Q: What does LDA give for PtNiSe4 (C2/m) (on the lattice of PtNiS4)?
A: The electronic density of states near the Fermi level (within about 0.2 eV) is 0.434 states/eV per atom.

Task: estimate the PET-OMat-S (machine-learned potential) result for inverse perovskite Sc3InN (-3.6% strain applied along the [110] axis) (remark: without LO-TO splitting).
Answer: top zone-centre optical mode 507 cm^-1

Task: estimate the PBEsol result for Cu2MgGeSe4 (I-4).
Answer: V/N 22.3 Å³ per atom

Task: estimate the rigid-ion Morse (force field) result for Al1 Mg1 O4 Sc1 (Imma).
Answer: V/N 10.8 Å³ per atom

Q: What does LDA (VWN) give for HfPtSe3Te (P3m1) (+0.75% biaxial strain in the (0001) plane)?
A: The electronic density of states near the Fermi level (within about 0.2 eV) is 0.159 states/eV per atom.

Task: estimate the r2SCAN+D3(BJ) result for 1T-tantalum(IV) sulfide (P-3m1) (+3.6% strain applied along the [11-20] axis).
Answer: average transverse strain -0.708 %

Task: estimate the PET-OMat-S (machine-learned potential) result for Nb1 Pd1 Ta2 (P4/mmm).
Answer: stiffness matrix element C44 58.10 GPa, VRH Poisson's ratio 0.357, longitudinal sound speed in the polycrystalline material 4.491 km/s, isotropic aggregate V_S 2.118 km/s and Debye temperature Θ_D from the average sound velocity 273.9 K

Q: What does PBEsol give for Cs3 F1 O4 Te1 (P-43m) ((111)-plane biaxial strain: +3%)?
A: The V/N is 26.6 Å³ per atom.

Q: What does PBEsol give for Al2 Cu1 I1 Se3 (Cm) (remark: doubtful)?
A: The mean electronic dielectric constant ε_∞ is 6.862 and the directionally averaged long-wavelength refractive index is 2.620.

Task: estimate the PBEsol result for Al1 Fe2 Si1 (P4/mmm) ((100)-plane biaxial strain: -2.4%).
Answer: calculated band-gap energy 0.00 eV

Task: estimate the PBEsol result for Mg8 S1 Se1 Te6 (Pm).
Answer: V/N 30.8 Å³ per atom

Q: What does revTPSS give for Al1 B1 P2 (Pmn21)?
A: The calculated smallest direct gap is 0.649 eV.

Q: What does HSE06 give for C2 Ti1 W2 (Immm)?
A: The electronic density of states near the Fermi level (within about 0.2 eV) is 0.326 states/eV per atom.

Q: What does MACE-MPA-0 (machine-learned potential) give for Hf2 N1 Zr1 (Cmmm) (remark: without LO-TO splitting)?
A: The top zone-centre optical mode is 401 cm^-1.

Task: estimate the r²SCAN result for Sr2SiGeO6 (P21).
Answer: static dielectric constant ε_0 10.2

Q: What does LDA give for InGa3Sb4 (R3m) (remark: without LO-TO splitting)?
A: The top zone-centre optical mode is 221 cm^-1.

Task: estimate the SOGGA11-X result for La1 O8 V2 Y1 (I-4m2).
Answer: LaVO4–YVO4 mixing energy (I41/amd endmembers as reference) 20.07 meV per atom

Task: estimate the HSE06 result for Cd1 N2 Si1 (I-42d) ((001)-plane biaxial strain: +2.4%).
Answer: calculated smallest direct gap 3.498 eV, strain-induced change in total energy 8.817 meV per atom and ⟨σ_∥⟩ (tension positive) 4.924 GPa

Task: estimate the r2SCAN+D3(BJ) result for Al1 Zr4 (I4/m).
Answer: electronic density of states near the Fermi level (within about 0.2 eV) 1.168 states/eV per atom

Task: estimate the PBEsol result for Al5P4As (R3m).
Answer: stiffness matrix element C13 45.10 GPa, stiffness matrix element C33 160.9 GPa, stiffness matrix element C44 39.10 GPa, VRH Poisson's ratio 0.275, Vickers hardness (empirical model) 6.708 GPa and longitudinal sound speed in the polycrystalline material 7.347 km/s

Task: estimate the PET-OMat-S+D3(BJ) (machine-learned potential) result for Hg1 Mg1 S2 (R-3m).
Answer: frequency of the lowest Γ-point optical mode (negative values denote imaginary frequencies) 73.37 cm^-1

Task: estimate the PBEsol result for As1 Li1 Sr1 (P-6m2).
Answer: stiffness matrix element C13 10.27 GPa, stiffness matrix element C33 90.61 GPa, stiffness matrix element C44 19.21 GPa, VRH Poisson's ratio 0.214, longitudinal sound speed in the polycrystalline material 4.461 km/s and isotropic aggregate V_S 2.690 km/s

Q: What does r²SCAN give for Au2 In1 Ni1 (I-4m2)?
A: The V/N is 16.4 Å³ per atom.

Task: estimate the PBEsol result for Li6Br2I3Cl (P1).
Answer: heat of formation -1.54 eV per atom